Computed values

Formula	Symmetry	Case	Functional	Remark	Result	measured
ZrHfO4	P21/c, #14	+3% (001) biaxial strain	GGA-PBEsol	-	distance from zirconium to the furthest atom in its first coordination sphere 2.142 Å; strain component in the direction normal to (001) -2.406 %	-
NaInO	P4/mmm, #123	-	DFT-LDA	-	enthalpy of formation -1.13 eV atom⁻¹	-
Pb6SSe5	Cm, #8	-	PBE0	-	calculated direct band gap 2.368 eV	-
Al3N2As	Imm2	-	MACE-MPA-0 (machine-learned potential)	-	average volume per atom 13.7 Å³ per atom	-
ZnHgS2	P3m1, #156	-	GGA-PBEsol	-	hole effective mass (harmonic mean over directions) 0.173 m_0	-
Ni10LaDy	Immm, #71	-	GGA-PBE	-	average volume per atom 13.8 Å³ per atom	-
Al8Ni2PtRu	C2, #5	-	PET-OMat-S (machine-learned potential)	-	min. optical phonon freq. at Γ (imag. as negative) 86.43 cm^-1	-
AlIn3N3As	Pmmm, #47	-	GGA-PBE	-	average DOS within approximately ±0.2 eV of the Fermi level 0.174 states/eV per atom	-
Pb3AgAu	C2, #5	-	GGA-PBEsol	-	calculated bandgap 0.00 eV	-
Zr2GeSiO8	Cmm2, #35	using the Zr2TiSiO8 cell parameters	GGA-PBE	-	electron band mass 0.71 m_0	-
SnNb2Pb3O9	Cm, #8	-	r²SCAN	-	enthalpy of formation -2.06 eV atom⁻¹	-
Mg4Se3S	Pm-3m, #221	[001], [110] shear strain component = +1.2%	GW (G0W0@PBE)	-	calculated direct band gap 2.916 eV	-
ZnSiO3	Cm, #8	-2% (001) biaxial strain	rigid-ion Morse (force field)	-	energy difference ΔE with respect to the unstrained lattice 9.167 meV atom⁻¹; average in-plane normal stress (+ tensile, − compressive) -7.490 GPa	-
AlAuCu2	F-43m, #216	-	GGA-PBE	-	enthalpy of formation -0.22 eV atom⁻¹	-
PtFeMn	P3m1, #156	-	SevenNet-0 (machine-learned potential)	not the ground state; without LO-TO splitting	highest Γ-point phonon frequency 395 cm^-1	-
SnSiO4	P21/c, #14	under 5 GPa pressure	revTPSS	-	calculated bandgap 2.50 eV	-
AlSbO4	P21, #4	under 1.5 GPa pressure	r2SCAN+D3(BJ)	-	calculated bandgap 3.30 eV	-
TiSiC2	P3m1, #156	+3% (0001) biaxial strain	GGA-PBEsol	-	average volume per atom 12.1 Å³ per atom	-
PbGeO3	Cm	+1% uniaxial strain along [100]	DFT-LDA	-	unit cell dimension a 13.75 Å; lattice parameter b 2.959 Å; c 7.233 Å; ρ 7.550 g/cc; average nearest-neighbour interatomic distance 1.910 Å; shortest O–neighbor distance in the first coordination shell 1.739 Å	unstrained PbGeO3 (phase not stated): density = 6.54 g/cm³ (single crystal)
Sn9MnO20	C2/m, #12	-	PBE+U	-	unit cell dimension a 14.55 Å; lattice parameter b 6.777 Å; c 7.509 Å; angle between the a and c axes of the conventional cell 92.50 degrees	-
bcc In	-	-	GGA-PBEsol	-	average DOS within approximately ±0.2 eV of the Fermi level 0.471 states/eV per atom; mean Fermi velocity ⟨vF⟩ 14.90 10⁵ m/s; C11 42.19 GPa; C12 45.30 GPa; C44 10.89 GPa	-
Cs2S	P63/mmc, #194	-	HSE	-	calculated direct band gap 3.170 eV	-
Hg4Ni	Im-3m, #229	under 4.5 GPa pressure	GGA-PBEsol	without LO-TO splitting	highest Γ-point phonon frequency 249 cm^-1	-
HfTiN2	P-6m2	-	PET-MAD-S 1.6 (machine-learned potential)	-	shear modulus (VRH average) 189.2 GPa; Young's modulus (Voigt–Reuss–Hill average) 447.1 GPa; C11 511.4 GPa; C12 103.6 GPa; C13 75.98 GPa; C33 574.4 GPa	-